DFT results

At the DD-PBE0 on HSE06 geometries level, the hydrogen-hydrogen pair (H_i–H_i) in baddeleyite-type HfO2 (charge +1, spin 1/2, about C1 symmetry, nucleus: Hf with 7 O at 2.10 to 2.23 Å and 1 H at 2.37 Å, with the most spin) (remark: hardly checked against measurements for such a metal; this charge is never the stable one; the orbital term is left out, and may be large; the isotropic part lacks core polarization) shows an isotropic hyperfine coupling constant of ¹⁷⁷Hf of -15.5 MHz and a dipolar ¹⁷⁷Hf hyperfine coupling constant T (A∥ = a_iso + 2T) of 7.43 MHz.